Computed values

formula; space group; case; method; remark; result
Fe2Pt3Pd3; No. 99; using the Fe2Pt3Ni3 cell parameters; r2SCAN; -; "mean density of states in a window of roughly ±0.2 eV centred on E_F 0.717 states/eV per atom; spin polarization P close to the Fermi level -35.34 %; largest on-site spin moment 3.330 μ_B"
Ru4HfZrSi4; P4/mmm; -; PBEsol; -; mean density of states in a window of roughly ±0.2 eV centred on E_F 0.424 states/eV per atom
CdGeN2; R3m; on the lattice of CdSiN2; PBE; doubtful; mean density of states in a window of roughly ±0.2 eV centred on E_F 0.067 states/eV per atom
CrWB2; Amm2; -1.2% biaxial strain in the (100) plane; PBE; -; "mean density of states in a window of roughly ±0.2 eV centred on E_F 0.526 states/eV per atom; Fermi velocity averaged over the Fermi surface 4.433 10⁵ m/s"
Nb4CN3; No. 164; -; LAK; -; mean density of states in a window of roughly ±0.2 eV centred on E_F 0.339 states/eV per atom
GaB3PSb2As; No. 6; -; PBEsol; -; mean density of states in a window of roughly ±0.2 eV centred on E_F 0.163 states/eV per atom
RuCoSi4; No. 123; -; PBE; -; mean density of states in a window of roughly ±0.2 eV centred on E_F 0.414 states/eV per atom
Ta3NbC4; No. 65; -; LDA; -; mean density of states in a window of roughly ±0.2 eV centred on E_F 0.326 states/eV per atom
WTiSi2; Pmc21; -1.5% uniaxial strain along [010]; BLYP; -; mean density of states in a window of roughly ±0.2 eV centred on E_F 0.723 states/eV per atom
RhAgCu4; No. 166; -; WC; doubtful; mean density of states in a window of roughly ±0.2 eV centred on E_F 0.701 states/eV per atom
bcc titanium; -; -; WC; -; "mean density of states in a window of roughly ±0.2 eV centred on E_F 2.158 states/eV per atom; Fermi velocity averaged over the Fermi surface 3.108 10⁵ m/s"
TiNbC2; P4/mmm; +3% biaxial strain in the (001) plane; optB88-vdW; -; "mean density of states in a window of roughly ±0.2 eV centred on E_F 0.346 states/eV per atom; Fermi velocity averaged over the Fermi surface 6.136 10⁵ m/s"